With HSE06 (partly with r²SCAN force constants) + T-matrix and Boltzmann transport, we obtain for Y incorporated on the Zn sublattice (Y_Zn) in GaInZnO4 in R3m, #160 (ordered approximant, net defect charge +1 e, 1×10²⁶ defects/m³, e-ph scattering omitted) (remark: the same calculation in r2SCAN missed its lab check on dopants that give free carriers; the defect's scattering is probably a little low; the real, disordered material conducts heat much less well) an average phonon-defect scattering rate at 0.5 THz due to force-constant changes only of 0.041 ns⁻¹, an average phonon-defect scattering rate at 1 THz due to force-constant changes only of 0.62 ns⁻¹ and an average phonon-defect scattering rate at 1.5 THz due to force-constant changes only of 5.1 ns⁻¹.

With PBEsol (partly with r²SCAN force constants) + T-matrix and Boltzmann transport, we obtain for a P interstitial defect (P_i) in β-Ga2O3 in C2/m, #12 (defects of charge +5 at 1 × 10²⁰ cm⁻³, no scattering by free electrons or holes) (remark: the same calculation in r2SCAN missed its lab check on dopants that give free carriers; the defect's scattering is probably a little low; rough, as a distortion around the defect is nearly unstable) an average phonon-defect scattering rate at 1.5 THz due to force-constant changes only of 120 ns⁻¹, an average phonon-defect scattering rate at 2 THz due to force-constant changes only of 180 ns⁻¹, an average phonon-defect scattering rate at 3 THz due to force-constant changes only of 340 ns⁻¹, an average phonon-defect scattering rate at 4 THz due to force-constant changes only of 250 ns⁻¹ and an average phonon-defect scattering rate at 6 THz due to force-constant changes only of 270 ns⁻¹.

Calculations on a Cu interstitial defect (Cu_i) in MgO (q = +2, 1 unpaired spin, defect density 1e20 cm⁻³, without phonon-carrier scattering) with PBEsol (partly with r²SCAN force constants) + T-matrix and Boltzmann transport (remark: the same calculation in r2SCAN missed its lab check on dopants that give free carriers; the defect's scattering is probably a little low; leaves out scattering by the defect's spin or reorientation; rough, as an atom is too loosely held to be harmonic; sensitive to a small gap between the defect's levels) yield an average phonon-defect scattering rate at 2 THz due to force-constant changes only of 210 ns⁻¹, an average phonon-defect scattering rate at 3 THz due to force-constant changes only of 540 ns⁻¹, an average phonon-defect scattering rate at 4 THz due to force-constant changes only of 310 ns⁻¹, an average phonon-defect scattering rate at 6 THz due to force-constant changes only of 260 ns⁻¹, an average phonon-defect scattering rate at 8 THz due to force-constant changes only of 210 ns⁻¹ and an average phonon-defect scattering rate at 12 THz due to force-constant changes only of 290 ns⁻¹.